Relaxed structures from a DFT study of an O vacancy holding one H in amorphous In-Hf oxide (In:Hf = 5:1)

They can include metastable forms and reference structures, such as a clean host or a free molecule. Learned potentials proposed many of the starting structures, and made any amorphous part.

A periodic cell (HHf10In50O94, charge +1), relaxed in r2SCAN:
155
Lattice="12.5907 0 0 0 12.5907 0 0 0 12.5907" pbc="T T T"
O 9.677 11.61 0.031
O 2.268 11.861 0.031
O 7.242 3.782 0.062
In 8.294 7.772 0.086
In 2.221 9.674 0.231
O 9.326 5.934 0.298
In 6.894 1.547 0.533
O 6.289 7.093 0.498
In 11.15 10.202 0.543
O 2.057 7.635 0.718
In 10.418 0.823 0.767
O 6.498 12.154 0.84
O 2.096 2.076 0.892
O 4.919 2.251 0.958
Hf 0.97 0.376 1.118
O 1.034 5.201 1.158
In 8.025 10.874 1.239
In 3.03 5.908 1.28
Hf 0.113 7.308 1.281
In 5.762 4.163 1.529
In 4.848 11.136 1.63
O 12.575 11.291 1.784
O 12.001 1.554 1.999
In 12.194 3.811 2.022
O 9.895 3.64 2.099
O 11.405 8.708 2.116
O 3.151 10.01 2.093
O 8.412 7.554 2.296
O 6.347 9.733 2.34
O 3.656 4.201 2.408
O 9.215 0.819 2.487
In 3.328 2.065 2.622
O 6.995 2.426 2.578
In 9.473 5.713 2.563
In 6.139 7.547 2.563
O 9.558 10.541 2.569
O 11.552 6.007 2.659
O 4.414 0.157 2.942
O 4.042 6.947 2.878
O 6.323 5.432 3.106
O 1.046 7.745 3.232
O 1.754 0.522 3.278
In 12.495 10.081 3.499
Hf 8.803 2.54 3.598
In 9.63 8.702 3.574
O 0.687 3.206 3.747
In 2.982 8.592 3.679
O 7.299 12.039 4.037
In 6.034 1.099 4.115
In 12.391 1.135 4.063
In 9.432 11.999 4.114
In 4.188 5.042 4.182
O 8.828 4.509 4.296
O 4.409 2.713 4.426
In 3.123 11.776 4.423
In 6.598 10.158 4.494
In 12.277 6.97 4.62
O 6.329 7.934 4.629
O 1.686 10.139 4.564
O 11.673 11.735 4.619
O 10.339 1.684 4.722
O 4.47 10.079 4.716
O 9.239 6.905 4.934
O 11.318 8.933 4.963
In 7.235 5.942 5.069
O 8.588 9.705 5.097
O 7.609 2.077 5.238
O 2.397 5.022 5.338
O 11.779 5.015 5.315
Hf 0.811 3.888 5.62
O 4.732 0.255 5.668
O 3.16 7.908 5.738
O 5.26 5.63 5.787
H 12.545 1.847 5.871
In 9.854 5.026 6.195
O 9.577 11.919 6.232
In 4.028 2.149 6.387
O 0.63 7.374 6.442
In 5.155 8.39 6.377
In 9.145 8.245 6.599
In 1.888 9.501 6.597
O 2.503 11.76 6.553
In 11.322 10.737 6.676
In 10.532 1.263 6.783
O 6.369 10.541 6.816
O 1.978 2.528 6.854
O 7.716 4.774 6.91
In 2.59 6.353 7.063
O 7.205 7.668 7.145
In 7.672 2.624 7.255
O 10.148 3.274 7.408
O 10.469 6.678 7.407
Hf 4.651 11.664 7.414
O 5.527 2.916 7.611
O 0.729 4.94 7.563
Hf 8.014 11.557 7.592
O 11.966 0.048 7.741
In 1.466 0.573 7.676
In 5.557 5.036 7.715
O 3.783 9.758 7.662
O 0.254 9.877 7.795
O 9.53 9.879 7.898
O 6.342 0.207 8.041
O 8.784 0.877 7.954
O 4.626 7.144 8.026
O 3.729 0.959 8.158
Hf 12.349 6.742 8.197
O 3.444 4.833 8.422
In 1.748 3.612 8.828
O 1.66 7.511 8.827
In 6.863 7.583 9.134
O 0.233 2.256 9.246
O 7.363 2.523 9.389
In 10.898 3.429 9.376
In 3.559 8.509 9.362
Hf 5.312 1.506 9.461
O 11.42 8.018 9.602
O 4.678 11.607 9.57
O 6.171 5.677 9.674
O 8.191 11.259 9.674
O 1.442 12.365 9.664
O 11.913 5.246 9.774
O 10.48 1.461 10.02
O 5.726 9.078 9.981
In 0.337 9.412 10.026
Hf 12.084 0.269 10.113
In 9.7 9.618 10.066
In 8.518 0.892 10.198
O 11.415 10.956 10.191
O 8.57 7.626 10.299
O 5.028 3.339 10.448
O 9.339 4.482 10.494
In 4.078 5.344 10.478
O 2.327 9.853 10.52
In 7.152 4.144 10.62
Hf 3.05 11.873 10.753
O 3.739 1.143 10.868
O 2.181 4.141 10.858
In 10.36 6.534 10.87
In 6.342 11.054 10.851
O 6.543 0.61 10.96
O 3.836 7.309 11.055
In 0.396 4.815 11.698
In 5.296 8.485 11.992
O 9.997 8.825 12.023
O 12.273 0.466 12.109
In 3.526 2.815 12.082
O 8.88 1.754 12.249
O 11.975 6.559 12.172
O 7.248 9.657 12.22
O 4.453 10.435 12.168
O 0.241 9.246 12.293
O 11.591 3.527 12.52
In 9.483 3.831 12.572
O 4.291 4.883 12.562

A periodic cell (HHf10In50O94, charge +1), relaxed in HSE06:
155
Lattice="12.5907 0 0 0 12.5907 0 0 0 12.5907" pbc="T T T"
O 7.222 3.763 0.038
In 8.3 7.814 0.047
O 2.292 11.854 0.042
O 9.739 11.57 0.086
O 9.331 5.976 0.23
In 2.196 9.641 0.194
In 6.897 1.541 0.545
O 6.305 7.171 0.47
In 11.235 10.176 0.508
In 10.409 0.807 0.795
O 1.999 7.633 0.776
O 2.139 2.062 0.901
O 4.933 2.26 0.95
O 6.557 12.165 0.939
Hf 0.973 0.389 1.099
O 1.062 5.101 1.218
In 3.037 5.904 1.282
In 8.081 10.867 1.251
In 5.804 4.175 1.547
Hf 0.124 7.126 1.491
In 4.892 11.098 1.607
O 12.559 11.348 1.797
O 11.996 1.572 2.005
O 3.234 9.888 2.008
O 9.777 3.646 2.082
In 12.106 3.812 2.067
O 11.63 8.744 2.078
O 8.503 7.647 2.232
O 3.763 4.205 2.414
O 6.399 9.731 2.352
O 9.227 0.8 2.526
In 6.213 7.556 2.542
In 3.382 2.022 2.589
O 6.963 2.404 2.604
In 9.284 5.683 2.557
O 9.605 10.522 2.618
O 11.42 5.938 2.689
O 4.418 0.103 2.925
O 6.807 5.496 2.874
O 4.135 6.865 2.877
O 1.755 0.518 3.282
O 1.188 7.349 3.317
In 12.438 10.181 3.513
Hf 8.783 2.53 3.618
In 2.997 8.509 3.623
In 9.634 8.686 3.607
O 0.58 3.24 3.811
In 6.021 1.057 4.117
In 12.39 1.149 4.06
O 7.307 12.023 4.113
In 9.428 11.991 4.141
In 3.976 4.998 4.245
O 4.302 2.668 4.432
O 8.883 4.45 4.391
In 3.124 11.733 4.385
O 1.686 10.05 4.459
In 6.602 10.136 4.499
O 6.321 7.893 4.623
O 10.33 1.686 4.736
In 12.287 6.954 4.693
O 4.47 10.043 4.685
O 11.683 11.761 4.687
O 9.163 6.894 4.949
O 11.342 8.87 4.86
In 7.233 5.873 5.029
O 8.587 9.693 5.111
O 7.552 2.068 5.235
O 11.759 5.058 5.389
O 2.329 4.955 5.469
O 4.712 0.237 5.651
Hf 0.701 3.845 5.707
O 5.295 5.466 5.673
O 3.151 7.846 5.69
H 12.546 1.846 5.867
In 9.828 5.046 6.246
In 5.133 8.358 6.343
O 9.586 11.95 6.252
In 3.964 2.111 6.385
O 0.613 7.426 6.498
In 1.901 9.455 6.518
O 2.502 11.698 6.483
In 9.094 8.246 6.608
In 10.505 1.336 6.795
O 6.385 10.557 6.799
In 11.313 10.847 6.783
O 1.922 2.478 6.945
O 7.675 4.748 6.94
In 2.536 6.354 7.116
In 7.557 2.608 7.236
O 7.165 7.684 7.171
O 10.27 3.334 7.425
O 10.453 6.724 7.409
Hf 4.662 11.638 7.387
O 5.441 2.914 7.6
O 0.676 4.939 7.639
O 3.803 9.716 7.608
Hf 8.005 11.592 7.575
O 11.984 0.163 7.736
In 1.504 0.473 7.662
In 5.5 5.04 7.682
O 0.329 10.004 7.737
O 8.748 0.938 7.91
O 4.574 7.08 7.941
O 9.544 9.892 7.87
O 6.328 0.216 8.014
O 3.713 0.891 8.127
Hf 12.32 6.768 8.248
O 3.411 4.819 8.457
O 1.678 7.502 8.812
In 1.722 3.607 8.875
In 6.917 7.545 9.157
In 3.574 8.48 9.321
O 0.174 2.361 9.424
O 7.284 2.497 9.373
In 10.86 3.489 9.425
Hf 5.284 1.479 9.459
O 6.149 5.668 9.647
O 11.478 8.118 9.589
O 8.191 11.286 9.642
O 4.693 11.62 9.553
O 1.429 12.373 9.669
O 11.835 5.336 9.857
In 0.369 9.601 9.912
O 10.422 1.488 9.999
O 5.748 9.042 9.95
In 9.734 9.662 10.034
O 11.353 11.072 10.032
Hf 12.072 0.375 10.117
In 8.485 0.922 10.189
O 8.625 7.669 10.277
O 2.413 9.868 10.434
O 5.003 3.332 10.453
O 9.264 4.416 10.497
In 4.064 5.339 10.487
In 7.118 4.125 10.597
O 3.714 1.152 10.845
In 6.357 11.04 10.805
Hf 3.061 11.861 10.761
O 2.165 4.166 10.897
O 6.532 0.587 10.969
In 10.456 6.686 10.981
O 3.846 7.314 11.035
In 0.388 4.831 11.744
In 5.29 8.51 11.955
O 10.046 8.824 11.988
O 0.298 9.597 12.028
O 12.261 0.506 12.115
In 3.541 2.819 12.079
O 4.512 10.473 12.133
O 12.093 6.636 12.241
O 7.282 9.7 12.203
O 8.874 1.727 12.275
In 9.447 3.846 12.549
O 11.553 3.597 12.567
O 4.295 4.896 12.571

A periodic cell (HHf10In50O94, charge -1), relaxed in r2SCAN:
155
Lattice="12.5907 0 0 0 12.5907 0 0 0 12.5907" pbc="T T T"
O 11.556 3.507 0.024
In 9.456 3.823 0.004
O 9.757 11.579 0.04
O 7.241 3.764 0.086
In 8.34 7.776 0.082
In 2.298 9.717 0.135
O 9.382 5.944 0.317
O 6.358 7.039 0.48
In 11.287 10.187 0.457
In 6.912 1.509 0.591
O 6.531 12.072 0.748
In 10.477 0.811 0.788
O 2.049 7.677 0.785
O 2.135 2.094 0.887
O 4.95 2.252 0.962
Hf 1.021 0.373 1.051
O 1.07 5.076 1.209
In 8.106 10.851 1.233
In 3.038 5.911 1.284
Hf 0.167 7.132 1.429
In 5.809 4.176 1.573
In 4.915 11.045 1.661
O 0.048 11.295 1.745
O 11.626 8.7 2.04
O 12.073 1.49 2.075
O 9.837 3.605 2.128
In 12.164 3.726 2.118
O 3.114 10.043 2.095
O 8.494 7.605 2.259
O 6.429 9.689 2.345
O 3.744 4.193 2.412
O 9.241 0.776 2.498
In 6.223 7.536 2.549
O 9.655 10.482 2.542
In 3.418 1.987 2.587
O 7.003 2.39 2.634
In 9.342 5.654 2.607
O 11.482 5.924 2.71
O 4.534 0.108 2.928
O 6.776 5.473 2.922
O 4.149 6.881 2.867
O 1.895 0.439 3.127
O 1.226 7.327 3.282
In 12.462 10.112 3.472
Hf 8.861 2.483 3.649
In 2.996 8.522 3.615
In 9.685 8.655 3.562
O 0.592 3.169 3.911
O 7.314 11.986 3.919
In 9.439 11.936 4.106
In 0.005 1.003 4.214
In 6.076 1.062 4.164
In 3.937 4.965 4.264
In 3.165 11.691 4.349
O 8.872 4.419 4.402
O 4.329 2.689 4.458
O 1.666 10.039 4.489
In 6.634 10.134 4.516
O 6.349 7.902 4.631
O 4.496 10 4.617
O 10.441 1.694 4.717
In 12.335 6.899 4.663
O 11.561 11.596 4.652
O 11.356 8.776 4.833
In 7.182 5.874 5.029
O 9.139 6.874 4.959
O 8.651 9.703 5.058
O 7.645 2.02 5.294
O 11.713 5.059 5.44
O 2.28 5.027 5.471
O 4.76 0.235 5.656
O 5.204 5.572 5.695
O 3.132 7.861 5.703
Hf 0.669 3.863 5.779
O 9.472 12.012 6.219
In 9.776 5.093 6.254
In 5.12 8.334 6.338
In 3.962 2.087 6.416
O 0.6 7.426 6.502
O 2.632 11.6 6.492
In 9.098 8.273 6.589
In 1.896 9.46 6.552
O 6.424 10.628 6.741
In 11.216 10.852 6.747
In 10.46 1.442 6.793
H 12.02 2.65 6.755
O 7.564 4.863 6.92
O 1.943 2.526 6.955
In 1.173 0.426 7.074
In 2.53 6.364 7.147
O 7.148 7.777 7.174
In 7.636 2.687 7.295
O 10.418 6.75 7.442
Hf 4.68 11.657 7.42
O 9.794 3.397 7.533
O 5.479 2.926 7.603
O 3.894 9.701 7.609
Hf 8.006 11.624 7.632
O 0.713 4.992 7.693
In 5.48 5.056 7.695
O 0.282 10.051 7.709
O 11.74 0.124 7.817
O 9.516 9.917 7.889
O 8.763 0.923 8.003
O 4.55 7.083 7.984
O 6.351 0.216 8.088
O 3.797 0.881 8.154
Hf 12.301 6.785 8.248
O 3.405 4.798 8.461
O 1.641 7.611 8.833
In 1.716 3.528 8.876
In 6.921 7.583 9.159
O 7.311 2.555 9.416
In 10.776 3.518 9.409
In 3.597 8.545 9.351
O 1.353 12.569 9.355
Hf 5.307 1.538 9.454
O 0.075 2.481 9.549
O 11.439 8.123 9.588
O 4.668 11.597 9.61
O 6.143 5.718 9.68
O 8.158 11.267 9.728
O 11.802 5.346 9.831
In 0.37 9.56 9.891
Hf 12.045 0.408 10.04
O 5.736 9.053 9.993
O 10.396 1.532 10.067
In 9.712 9.692 10.086
O 11.382 11.055 10.118
In 8.47 0.909 10.229
O 8.618 7.66 10.308
O 2.4 9.994 10.334
O 5.026 3.389 10.469
In 4.039 5.36 10.473
Hf 2.891 12.045 10.477
O 9.262 4.506 10.558
In 7.108 4.18 10.652
O 3.691 1.249 10.799
O 2.176 4.165 10.894
In 6.287 11.072 10.947
O 6.499 0.642 10.981
In 10.445 6.655 10.967
O 3.786 7.323 11.052
In 0.36 4.732 11.725
In 5.336 8.391 11.978
O 10.082 8.791 12.013
O 0.362 9.478 12.034
O 12.281 0.509 12.079
In 3.551 2.854 12.095
O 12.104 6.57 12.218
O 7.313 9.633 12.212
O 8.876 1.717 12.315
O 4.477 10.256 12.282
O 2.276 11.922 12.409
O 4.318 4.915 12.577

A periodic cell (HHf10In50O94, charge -1), relaxed in HSE06:
155
Lattice="12.5907 0 0 0 12.5907 0 0 0 12.5907" pbc="T T T"
O 11.562 3.546 0.036
O 7.243 3.759 0.085
In 8.346 7.779 0.081
In 2.308 9.724 0.144
O 9.796 11.556 0.094
O 9.402 5.956 0.277
In 11.332 10.173 0.429
O 6.369 7.078 0.483
In 6.922 1.499 0.603
In 10.481 0.793 0.818
O 2.066 7.68 0.782
O 6.558 12.074 0.808
O 2.164 2.079 0.891
O 4.963 2.254 0.96
Hf 1.023 0.373 1.051
O 1.09 5.066 1.203
In 8.122 10.833 1.224
In 3.046 5.908 1.294
Hf 0.195 7.114 1.445
In 5.808 4.164 1.566
In 4.938 11.028 1.673
O 0.035 11.313 1.749
O 11.697 8.718 1.985
O 12.082 1.496 2.078
O 9.828 3.602 2.112
In 12.175 3.725 2.111
O 3.13 10.043 2.094
O 8.51 7.559 2.266
O 3.76 4.192 2.418
O 6.438 9.671 2.362
O 9.274 0.765 2.544
In 3.438 1.97 2.582
O 7.009 2.362 2.64
In 9.377 5.639 2.579
In 6.212 7.526 2.558
O 9.608 10.435 2.583
O 11.491 5.912 2.699
O 4.542 0.096 2.933
O 6.73 5.466 2.918
O 4.142 6.896 2.858
O 1.903 0.442 3.123
O 1.248 7.295 3.285
In 12.437 10.111 3.461
In 2.992 8.525 3.612
In 9.625 8.63 3.611
Hf 8.867 2.485 3.657
O 0.558 3.188 3.918
O 7.314 11.978 3.977
In 9.43 11.908 4.118
In 0.005 1.012 4.221
In 6.083 1.048 4.171
In 3.919 4.934 4.273
In 3.159 11.688 4.336
O 8.881 4.442 4.375
O 4.29 2.675 4.463
O 1.651 10.036 4.469
In 6.622 10.126 4.529
O 6.332 7.894 4.644
O 4.488 10.009 4.612
O 10.447 1.732 4.744
In 12.357 6.896 4.66
O 11.54 11.573 4.659
O 11.351 8.731 4.755
In 7.168 5.848 5.006
O 9.09 6.876 5.009
O 8.627 9.685 5.102
O 7.632 2.046 5.289
O 2.269 5.032 5.479
O 11.711 5.08 5.452
O 4.763 0.245 5.658
O 5.199 5.54 5.679
O 3.118 7.878 5.703
Hf 0.656 3.866 5.786
In 9.768 5.109 6.247
O 9.474 12.018 6.223
In 5.106 8.325 6.343
In 3.965 2.081 6.426
O 0.586 7.432 6.5
In 1.901 9.482 6.532
O 2.622 11.62 6.474
In 9.057 8.262 6.632
O 6.419 10.638 6.742
In 10.449 1.459 6.8
H 12.02 2.675 6.809
In 11.21 10.887 6.767
O 7.55 4.863 6.902
In 1.142 0.454 6.995
O 1.953 2.536 6.966
In 2.516 6.373 7.145
O 7.119 7.805 7.224
In 7.625 2.702 7.291
O 10.405 6.758 7.448
Hf 4.678 11.661 7.414
O 9.784 3.416 7.527
O 5.473 2.93 7.6
O 3.891 9.703 7.6
Hf 8.003 11.629 7.625
O 0.708 5.004 7.702
In 5.463 5.055 7.683
O 0.282 10.062 7.677
O 11.745 0.151 7.81
O 9.53 9.921 7.884
O 8.746 0.938 7.984
O 4.523 7.07 7.96
O 6.35 0.204 8.095
O 3.81 0.876 8.158
Hf 12.293 6.796 8.241
O 3.395 4.799 8.469
O 1.642 7.612 8.815
In 1.699 3.539 8.873
In 6.93 7.559 9.195
In 3.593 8.534 9.334
O 1.348 0 9.359
O 7.291 2.537 9.412
In 10.757 3.531 9.403
Hf 5.312 1.518 9.46
O 0.057 2.514 9.567
O 11.46 8.151 9.582
O 4.676 11.602 9.616
O 6.144 5.695 9.664
O 8.172 11.267 9.719
O 11.765 5.365 9.838
In 0.386 9.597 9.857
Hf 12.05 0.434 10.04
O 10.382 1.535 10.047
O 5.743 9.037 9.999
In 9.732 9.702 10.069
O 11.386 11.072 10.098
In 8.467 0.919 10.22
O 8.637 7.664 10.308
O 2.418 10.002 10.291
O 5.023 3.38 10.478
In 4.034 5.34 10.471
Hf 2.885 12.048 10.467
O 9.229 4.439 10.56
In 7.094 4.155 10.651
O 3.705 1.239 10.808
O 2.167 4.156 10.893
In 6.299 11.051 10.915
O 6.52 0.613 10.992
In 10.487 6.71 10.991
O 3.814 7.308 11.018
In 0.364 4.742 11.722
In 5.325 8.387 11.971
O 10.085 8.801 11.999
O 0.4 9.538 11.983
O 12.275 0.529 12.083
In 3.558 2.845 12.095
O 12.155 6.59 12.21
O 7.321 9.644 12.21
O 8.886 1.698 12.34
O 4.485 10.24 12.3
O 2.269 11.917 12.398
In 9.46 3.816 12.581
O 4.306 4.912 12.577

A periodic cell (HHf10In50O94, charge +1), relaxed in r2SCAN:
155
Lattice="12.5907 0 0 0 12.5907 0 0 0 12.5907" pbc="T T T"
O 9.679 11.636 0.017
O 2.314 11.845 0.044
O 7.244 3.788 0.065
In 8.281 7.728 0.069
In 2.253 9.661 0.242
O 9.338 5.913 0.291
O 6.28 7.085 0.48
In 6.886 1.566 0.578
O 2.028 7.631 0.645
In 11.112 10.227 0.701
In 10.409 0.808 0.82
O 2.139 2.058 0.869
O 6.542 12.167 0.865
O 4.943 2.294 0.967
Hf 1.002 0.363 1.079
O 1.053 5.163 1.115
In 8.017 10.809 1.171
In 3.014 5.926 1.269
Hf 0.123 7.27 1.33
In 5.742 4.232 1.474
In 4.873 11.153 1.611
O 12.05 1.644 1.832
O 12.57 11.357 1.838
In 12.193 3.843 1.979
O 9.899 3.594 2.09
O 3.228 9.956 2.063
O 11.537 8.716 2.167
O 8.404 7.497 2.275
O 6.366 9.721 2.302
O 3.646 4.208 2.393
In 6.15 7.545 2.545
O 9.561 10.452 2.484
In 3.358 2.066 2.608
O 7.106 2.358 2.636
In 9.45 5.648 2.559
O 11.528 5.96 2.594
O 9.487 0.801 2.73
O 4.084 6.945 2.829
O 4.438 0.166 2.932
O 6.34 5.419 3.092
O 1.204 7.438 3.192
O 1.763 0.536 3.251
In 9.64 8.613 3.519
In 12.392 10.223 3.642
Hf 8.912 2.512 3.681
In 2.989 8.551 3.666
O 0.627 3.14 3.781
In 12.313 1.165 3.859
O 7.294 12.017 4.019
In 6.076 1.105 4.142
In 4.234 5.062 4.141
In 9.394 11.779 4.2
O 8.834 4.499 4.318
O 4.45 2.732 4.418
In 3.117 11.769 4.384
O 11.52 11.949 4.408
O 1.692 10.089 4.472
In 6.577 10.142 4.463
In 12.342 6.986 4.595
O 6.32 7.95 4.612
O 4.467 10.109 4.71
O 11.278 8.786 4.837
O 10.677 2.085 4.901
O 9.179 6.898 4.943
O 8.618 9.74 5.013
In 7.243 5.956 5.082
O 11.774 5.081 5.247
O 7.766 1.963 5.312
O 2.429 5.056 5.279
Hf 0.827 4.008 5.585
O 4.696 0.279 5.658
O 3.198 7.914 5.714
O 5.273 5.629 5.771
H 12.533 10.665 6.134
In 9.894 5.065 6.209
O 9.597 11.901 6.339
In 3.966 2.184 6.355
O 0.713 7.457 6.414
In 5.159 8.4 6.381
O 2.488 11.708 6.53
In 9.208 8.291 6.552
In 1.772 9.511 6.565
O 1.75 2.446 6.675
In 10.435 1.25 6.782
O 6.351 10.54 6.802
O 7.714 4.793 6.927
In 2.637 6.353 7.037
O 7.251 7.723 7.125
In 7.693 2.659 7.292
O 10.108 3.3 7.446
O 10.548 6.756 7.363
Hf 4.63 11.636 7.369
O 0.691 4.998 7.491
In 11.374 10.746 7.462
O 5.531 2.891 7.567
Hf 7.981 11.577 7.625
In 1.53 0.554 7.678
In 5.57 5.015 7.699
O 3.724 9.741 7.653
O 12.007 0.255 7.785
O 6.304 0.205 8.023
O 8.757 0.881 8.032
O 4.668 7.126 8.018
O 9.465 9.843 7.987
O 3.657 1.024 8.111
Hf 12.419 6.981 8.234
O 0.332 9.32 8.172
O 3.457 4.735 8.323
In 1.665 3.71 8.801
O 1.828 7.177 8.895
In 6.859 7.588 9.105
In 3.515 8.485 9.345
Hf 5.285 1.514 9.44
O 0.229 2.34 9.366
O 7.326 2.533 9.411
In 10.881 3.5 9.387
O 4.626 11.637 9.509
O 11.92 5.313 9.748
O 6.156 5.682 9.662
O 11.329 8.041 9.728
O 8.158 11.282 9.704
O 1.421 12.334 9.651
O 5.713 9.099 9.932
O 11.332 11.053 9.852
Hf 12.088 0.412 10.107
O 10.446 1.543 10.079
In 8.497 0.911 10.246
In 9.6 9.622 10.178
In 0.251 9.463 10.268
O 5.002 3.346 10.43
In 4.037 5.359 10.421
O 8.526 7.621 10.362
O 9.304 4.503 10.49
In 7.119 4.164 10.629
O 2.337 9.822 10.58
Hf 3.038 11.857 10.744
O 2.186 4.182 10.822
In 6.292 11.07 10.816
O 3.714 1.14 10.851
In 10.355 6.502 10.878
O 6.502 0.621 10.955
O 3.867 7.313 11.046
In 0.404 4.884 11.654
In 5.315 8.495 11.952
O 12.285 0.384 12.081
In 3.53 2.83 12.058
O 9.962 8.893 12.122
O 4.513 10.483 12.131
O 11.994 6.629 12.17
O 7.25 9.643 12.152
O 8.867 1.737 12.319
O 0.219 9.408 12.346
O 11.581 3.594 12.449
O 4.275 4.898 12.533
In 9.485 3.814 12.559

A periodic cell (HHf10In50O94, charge +1), relaxed in HSE06:
155
Lattice="12.5907 0 0 0 12.5907 0 0 0 12.5907" pbc="T T T"
O 2.319 11.831 0.046
O 7.237 3.792 0.058
In 8.285 7.744 0.07
O 9.708 11.632 0.054
In 2.211 9.645 0.236
O 9.331 5.923 0.281
O 6.287 7.144 0.486
In 6.897 1.564 0.588
O 1.989 7.615 0.656
In 11.131 10.211 0.682
In 10.398 0.81 0.834
O 2.163 2.035 0.872
O 6.569 12.184 0.943
O 4.953 2.297 0.959
Hf 0.998 0.355 1.068
O 1.052 5.127 1.139
In 8.034 10.811 1.161
In 3.003 5.919 1.28
Hf 0.113 7.2 1.39
In 5.734 4.224 1.47
In 4.888 11.135 1.606
O 12.046 1.63 1.838
O 12.585 11.346 1.825
In 12.177 3.822 1.994
O 3.266 9.891 2.009
O 9.879 3.588 2.08
O 11.578 8.717 2.129
O 8.42 7.481 2.285
O 6.382 9.719 2.316
O 3.651 4.199 2.4
In 9.443 5.635 2.538
O 9.545 10.427 2.501
In 3.375 2.045 2.6
O 7.094 2.345 2.639
O 11.511 5.921 2.614
In 6.147 7.546 2.551
O 9.465 0.796 2.731
O 4.079 6.934 2.83
O 4.436 0.142 2.928
O 6.338 5.421 3.067
O 1.211 7.397 3.221
O 1.764 0.538 3.26
In 9.618 8.607 3.542
In 12.393 10.217 3.621
Hf 8.899 2.51 3.683
In 2.991 8.546 3.658
O 0.573 3.132 3.818
In 12.304 1.153 3.859
In 6.072 1.09 4.137
In 4.216 5.055 4.141
O 7.303 12.018 4.112
In 9.397 11.773 4.201
O 8.845 4.509 4.305
O 4.428 2.704 4.415
In 3.118 11.768 4.387
O 11.513 11.936 4.366
O 1.692 10.082 4.455
In 6.577 10.136 4.467
In 12.353 6.987 4.628
O 6.313 7.94 4.621
O 4.465 10.109 4.684
O 11.29 8.768 4.781
O 10.648 2.047 4.897
O 9.146 6.898 4.984
O 8.615 9.729 5.033
In 7.24 5.921 5.057
O 7.727 1.999 5.301
O 2.435 5.046 5.308
O 11.783 5.098 5.28
Hf 0.828 4.008 5.612
O 4.687 0.273 5.653
O 3.198 7.916 5.708
O 5.291 5.579 5.75
H 12.493 10.669 6.102
In 9.891 5.083 6.215
O 9.617 11.914 6.346
In 3.968 2.17 6.352
O 0.718 7.46 6.428
In 5.156 8.391 6.384
O 2.485 11.694 6.524
In 9.164 8.283 6.579
In 1.788 9.51 6.551
O 1.763 2.444 6.698
In 10.432 1.272 6.795
O 6.355 10.547 6.8
O 7.713 4.787 6.92
In 2.631 6.362 7.048
O 7.222 7.742 7.167
In 7.659 2.667 7.278
O 10.143 3.324 7.441
O 10.544 6.773 7.366
In 11.369 10.777 7.448
Hf 4.638 11.633 7.368
O 0.695 4.998 7.513
O 5.508 2.901 7.568
O 3.74 9.73 7.646
Hf 7.985 11.588 7.607
In 1.548 0.539 7.676
In 5.548 5.022 7.694
O 12.027 0.292 7.769
O 6.302 0.205 8.02
O 8.735 0.911 7.999
O 4.641 7.106 7.991
O 9.472 9.845 7.977
O 3.667 1.007 8.102
O 0.346 9.36 8.139
Hf 12.416 6.987 8.241
O 3.445 4.746 8.357
In 1.661 3.722 8.825
O 1.822 7.204 8.885
In 6.873 7.569 9.136
In 3.524 8.473 9.336
Hf 5.284 1.505 9.444
O 0.218 2.375 9.398
O 7.31 2.534 9.403
In 10.868 3.518 9.387
O 4.637 11.64 9.506
O 6.159 5.667 9.649
O 11.355 8.063 9.729
O 8.174 11.293 9.685
O 1.428 12.342 9.653
O 11.904 5.326 9.768
O 11.329 11.084 9.803
O 5.728 9.083 9.932
Hf 12.095 0.444 10.097
O 10.431 1.549 10.05
In 8.49 0.925 10.226
In 0.279 9.524 10.205
In 9.629 9.625 10.153
O 4.998 3.344 10.444
In 4.039 5.35 10.439
O 8.547 7.622 10.362
O 9.297 4.498 10.499
In 7.116 4.154 10.626
O 2.376 9.818 10.571
O 3.72 1.139 10.848
O 2.175 4.192 10.843
In 6.311 11.061 10.781
Hf 3.054 11.848 10.755
In 10.375 6.528 10.896
O 6.517 0.606 10.956
O 3.899 7.31 11.032
In 0.393 4.884 11.674
In 5.31 8.524 11.949
O 12.289 0.414 12.07
In 3.534 2.821 12.06
O 9.95 8.908 12.104
O 7.255 9.665 12.15
O 4.554 10.519 12.115
O 12.003 6.634 12.193
O 0.221 9.533 12.244
O 8.869 1.738 12.319
O 11.572 3.615 12.475
O 4.262 4.9 12.548
In 9.478 3.819 12.553
